Calculated properties

1. amorphous 1:3:2 indium-gallium-zinc oxide, O atom (neighbours In at 2.11 Å (which has 5 O), Ga at 2.12 Å (5 O), Zn at 2.18 Å (5 O), In at 2.24 Å (3 O); 2.36 Å from the defect) at an O vacancy holding one H (charge -1; as H on metal; the missing O was bonded to 2 In, 1 Ga and 1 Zn; nearest metals In at 2.0 Å, In at 2.2 Å, Ga at 2.2 Å, Zn at 2.3 Å and Ga at 3.5 Å): DFT-r2SCAN (remark: such values missed their lab check; a learned potential made the glass; metals trap two of the electrons, and in HSE06 such forms are almost never as stable as charge +1) NQCC C_Q for ¹⁷O -3.04 MHz, η_Q 0.55
2. amorphous phase of InGaZnO4 (270 K/ps quench), O atom (of a hydroxyl; neighbours Ga at 1.86 Å (which has 4 O); H at 0.974 Å; 0.97 Å from the defect) at interstitial H (charge -1; as a hydroxyl; nearest metals Ga at 2.2 Å, Ga at 2.3 Å, Ga at 2.6 Å, Zn at 2.7 Å and Ga at 2.8 Å): HSE06 on r²SCAN geometries (remark: such values missed their lab check; a learned potential made the glass; metals trap two of the electrons, and in HSE06 such forms are almost never as stable as charge +1; includes a lasting rearrangement of the glass; the sign means little, as η is near 1) NQCC C_Q for ¹⁷O -6.28 MHz, η_Q 0.94
3. amorphous 4:1:1 indium-gallium-zinc oxide, O atom (bonded to 2 In and 1 Ga; 2.79 Å from the defect) at an O vacancy (charge 0; the missing O was bonded to 2 In and 1 Ga; nearest metals In at 1.6 Å, In at 1.8 Å, Ga at 2.8 Å, In at 3.2 Å and In at 3.9 Å): LAK on r²SCAN geometries (remark: such values missed their lab check; a learned potential made the glass; includes a lasting rearrangement of the glass) NQCC C_Q for ¹⁷O -4.00 MHz
4. indium gallium oxide (amorphous, 1 In per 1 Ga), O atom (bonded to 3 In and 1 Ga at 1.84 to 2.30 Å), pristine structure from quench run 1: DFT-r2SCAN (remark: such values missed their lab check; a learned potential made the glass) NQCC C_Q for ¹⁷O -2.97 MHz, η_Q 0.58
5. amorphous 2:1:1 indium-gallium-zinc oxide, O atom (bonded to 2 In and 2 Ga; to 1 In and 2 Ga without the defect; 3.84 Å from the defect) at interstitial H (charge -1; as a hydroxyl; nearest metals In at 2.5 Å, In at 2.7 Å, Zn at 2.8 Å, Zn at 2.8 Å and In at 2.9 Å): LAK on r²SCAN geometries (remark: such values missed their lab check; a learned potential made the glass; the structure isn't a minimum in HSE06; metals trap two of the electrons, and in HSE06 such forms are almost never as stable as charge +1; includes a lasting rearrangement of the glass) NQCC C_Q for ¹⁷O 2.38 MHz
6. amorphous In-Ga-Zn oxide (In:Ga:Zn = 2:1:2), O atom (bonded to 4 Zn; 3.07 Å from the defect) at interstitial H (charge -1; as H on metal; nearest metals Zn at 1.6 Å, In at 2.0 Å, Zn at 2.8 Å, Zn at 3.5 Å and Zn at 3.6 Å): DFT-r2SCAN (remark: such values missed their lab check; a learned potential made the glass; usually not the lowest form at this charge) NQCC C_Q for ¹⁷O -1.95 MHz, η_Q 0.81
7. amorphous 5:1:3 indium-gallium-zinc oxide, O atom (bonded to 2 In and 2 Zn at 1.94 to 2.22 Å), pristine structure from quench run 2: LAK on r²SCAN geometries (remark: such values missed their lab check; a learned potential made the glass) NQCC C_Q for ¹⁷O 2.83 MHz
8. amorphous-phase Ga2O3, O atom (bonded to 3 Ga; 2.91 Å from the defect) at an O vacancy (charge 0; the missing O was bonded to 3 Ga; nearest metals Ga at 1.5 Å, Ga at 1.6 Å, Ga at 2.2 Å, Ga at 3.4 Å and Ga at 3.5 Å): DFT-r2SCAN (remark: such values missed their lab check; a learned potential made the glass) NQCC C_Q for ¹⁷O 5.30 MHz, η_Q 0.48
9. amorphous In-Zn oxide (In:Zn = 1:3), O atom (bonded to 1 In and 3 Zn; 3.61 Å from the defect) at an O vacancy holding two H (charge +2; as one H on metal and a hydroxyl; the missing O was bonded to 1 In and 3 Zn; nearest metals Zn at 1.9 Å, Zn at 1.9 Å, In at 2.4 Å, Zn at 2.5 Å and Zn at 3.0 Å): LAK on r²SCAN geometries (remark: such values missed their lab check; a learned potential made the glass) NQCC C_Q for ¹⁷O -1.73 MHz
10. gallium zinc oxide (amorphous, 1 Ga per 5 Zn), O atom (bonded to 1 Ga and 3 Zn; 3.26 Å from the defect) at interstitial H (charge -1; as H on metal; nearest metals Zn at 1.6 Å, Zn at 1.7 Å, Zn at 3.2 Å, Zn at 3.2 Å and Zn at 3.2 Å): HSE06 on r²SCAN geometries (remark: such values missed their lab check; a learned potential made the glass; usually not the lowest form at this charge) NQCC C_Q for ¹⁷O 2.65 MHz
11. amorphous-phase In2O3, O atom (bonded to 4 In; 3.92 Å from the defect) at interstitial H (charge -1; as a hydroxyl; nearest metals In at 2.7 Å, In at 2.7 Å, In at 2.8 Å, In at 3.0 Å and In at 3.1 Å): DFT-r2SCAN (remark: such values missed their lab check; a learned potential made the glass; it may ionize in a larger cell; metals trap two of the electrons, and in HSE06 such forms are almost never as stable as charge +1) NQCC C_Q for ¹⁷O 2.59 MHz, η_Q 0.58
12. indium gallium oxide (amorphous, 1 In per 5 Ga), O atom (bonded to 1 In and 2 Ga; 2.83 Å from the defect) at interstitial H (charge -1; as H on metal; nearest metals Ga at 1.5 Å, Ga at 2.8 Å, Ga at 3.1 Å, Ga at 3.3 Å and In at 3.4 Å): HSE06 on r²SCAN geometries (remark: such values missed their lab check; a learned potential made the glass; usually not the lowest form at this charge) NQCC C_Q for ¹⁷O 4.93 MHz
13. amorphous 1:3:6 indium-gallium-zinc oxide, O atom (bonded to 1 In, 1 Ga and 1 Zn; 3.08 Å from the defect) at interstitial H (charge +1; as a hydroxyl; nearest metals Ga at 2.4 Å, In at 2.6 Å, In at 2.6 Å, Zn at 2.7 Å and Zn at 2.9 Å): LAK on r²SCAN geometries (remark: such values missed their lab check; a learned potential made the glass) NQCC C_Q for ¹⁷O 4.71 MHz
14. amorphous In-Ga-Zn oxide (In:Ga:Zn = 10:1:1), O atom (bonded to 3 In at 2.09 to 2.21 Å), defect-free, quenched sample 1: r²SCAN with semicore states (remark: such values missed their lab check; a learned potential made the glass) NQCC C_Q for ¹⁷O 4.20 MHz
15. amorphous 3:2:1 indium-gallium-zinc oxide, O atom (bonded to 1 In and 2 Ga at 1.86 to 2.17 Å), pristine structure from quench run 1: DFT-r2SCAN (remark: such values missed their lab check; a learned potential made the glass) NQCC C_Q for ¹⁷O 5.15 MHz, η_Q 0.53
16. amorphous In-Ga-Zn oxide (In:Ga:Zn = 5:1:6), O atom (bonded to 1 In and 3 Zn at 1.96 to 2.10 Å), defect-free, quenched sample 1: HSE06 on r²SCAN geometries (remark: such values missed their lab check; a learned potential made the glass) NQCC C_Q for ¹⁷O 4.26 MHz
17. amorphous 3:1:2 indium-gallium-zinc oxide, O atom (bonded to 1 In, 1 Ga and 1 Zn; 2.87 Å from the defect) at an O vacancy holding one H (charge +1; as H on metal; the missing O was bonded to 1 In and 3 Zn; nearest metals Zn at 2.0 Å, In at 2.1 Å, Zn at 2.4 Å, Zn at 2.5 Å and Zn at 3.4 Å): DFT-r2SCAN (remark: such values missed their lab check; a learned potential made the glass) NQCC C_Q for ¹⁷O 5.35 MHz, η_Q 0.40
18. amorphous In-Ga-Zn oxide (In:Ga:Zn = 3:1:1), O atom (bonded to 2 In and 2 Zn at 2.01 to 2.15 Å), defect-free, quenched sample 2: DFT-r2SCAN (remark: such values missed their lab check; a learned potential made the glass) NQCC C_Q for ¹⁷O 2.43 MHz, η_Q 0.80
19. amorphous 1:2:1 indium-gallium-zinc oxide, O atom (bonded to 2 In, 1 Ga and 1 Zn; 3.15 Å from the defect) at an O vacancy holding one H (charge -1; as H on metal; the missing O was bonded to 1 In, 1 Ga and 1 Zn; nearest metals Ga at 1.7 Å, In at 2.1 Å, Zn at 2.5 Å, Ga at 2.9 Å and Ga at 3.1 Å): HSE06 on r²SCAN geometries (remark: such values missed their lab check; a learned potential made the glass; it may ionize in a larger cell; metals trap two of the electrons, and in HSE06 such forms are almost never as stable as charge +1) NQCC C_Q for ¹⁷O -2.29 MHz
20. amorphous 1:1:4 indium-gallium-zinc oxide, O atom (bonded to 2 In and 2 Zn; 3.45 Å from the defect) at interstitial H (charge +1; as a hydroxyl; nearest metals Ga at 2.4 Å, Zn at 2.6 Å, In at 2.6 Å, Ga at 3.1 Å and Ga at 3.5 Å): LAK on r²SCAN geometries (remark: such values missed their lab check; a learned potential made the glass) NQCC C_Q for ¹⁷O 2.73 MHz
21. gallium zinc oxide (amorphous, 2 Ga per 1 Zn), O atom (bonded to 2 Ga and 1 Zn; 3.87 Å from the defect) at an O vacancy holding one H (charge -1; as H on metal; the missing O was bonded to 3 Ga; nearest metals Ga at 1.4 Å, Ga at 1.6 Å, Ga at 2.2 Å, Ga at 3.4 Å and Zn at 3.4 Å): DFT-r2SCAN (remark: such values missed their lab check; a learned potential made the glass; metals trap two of the electrons, and in HSE06 such forms are almost never as stable as charge +1) NQCC C_Q for ¹⁷O 5.13 MHz, η_Q 0.42
22. amorphous 4:2:3 indium-gallium-zinc oxide, O atom (bonded to 2 In, 1 Ga and 1 Zn; 3.52 Å from the defect) at an O vacancy (charge 0; the missing O was bonded to 2 In, 1 Ga and 1 Zn; nearest metals In at 1.7 Å, Zn at 1.9 Å, In at 2.5 Å, Ga at 2.6 Å and Zn at 3.5 Å): LAK on r²SCAN geometries (remark: such values missed their lab check; a learned potential made the glass; it may ionize in a larger cell) NQCC C_Q for ¹⁷O -1.39 MHz
23. amorphous 1:1:2 indium-gallium-zinc oxide, O atom (bonded to 1 In, 1 Ga and 1 Zn; 3.45 Å from the defect) at interstitial H (charge +1; as a hydroxyl; nearest metals Zn at 2.3 Å, Zn at 2.5 Å, Ga at 2.5 Å, In at 2.9 Å and Ga at 3.0 Å): DFT-r2SCAN (remark: such values missed their lab check; a learned potential made the glass) NQCC C_Q for ¹⁷O 4.85 MHz, η_Q 0.63
24. gallium zinc oxide (amorphous, 1 Ga per 2 Zn), O atom (bonded to 2 Ga and 2 Zn; 3.89 Å from the defect) at interstitial H (charge -1; as a hydroxyl; nearest metals Zn at 2.4 Å, Ga at 2.4 Å, Zn at 2.4 Å, Zn at 2.7 Å and Zn at 2.7 Å): LAK on r²SCAN geometries (remark: such values missed their lab check; a learned potential made the glass; metals trap two of the electrons, and in HSE06 such forms are almost never as stable as charge +1) NQCC C_Q for ¹⁷O 0.87 MHz
25. indium zinc oxide (amorphous, 2 In per 1 Zn), O atom (bonded to 3 In; to 4 In without the defect; 1.77 Å from the defect) at interstitial H (charge +1; as a hydroxyl; nearest metals In at 2.4 Å, In at 2.7 Å, In at 2.8 Å, In at 2.9 Å and In at 3.3 Å): LAK on r²SCAN geometries (remark: such values missed their lab check; a learned potential made the glass) NQCC C_Q for ¹⁷O 2.81 MHz
26. amorphous In-Ga-Zn oxide (In:Ga:Zn = 1:4:1), O atom (of a hydroxyl; neighbours Ga at 1.94 Å (which has 5 O), In at 2.09 Å (5 O); H at 0.987 Å; 0.99 Å from the defect) at interstitial H (charge +1; as a hydroxyl; nearest metals Ga at 2.4 Å, Ga at 2.6 Å, In at 2.6 Å, Ga at 2.8 Å and Ga at 2.9 Å): DFT-r2SCAN (remark: such values missed their lab check; a learned potential made the glass; includes a lasting rearrangement of the glass) NQCC C_Q for ¹⁷O 6.66 MHz, η_Q 0.29
27. indium zinc oxide (amorphous, 1 In per 1 Zn), O atom (bonded to 3 In and 1 Zn; 3.30 Å from the defect) at an O vacancy (charge 0; the missing O was bonded to 2 In and 2 Zn; nearest metals Zn at 1.6 Å, In at 2.0 Å, Zn at 2.1 Å, In at 2.3 Å and Zn at 3.4 Å): HSE06 on r²SCAN geometries (remark: such values missed their lab check; a learned potential made the glass; it may ionize in a larger cell) NQCC C_Q for ¹⁷O -2.07 MHz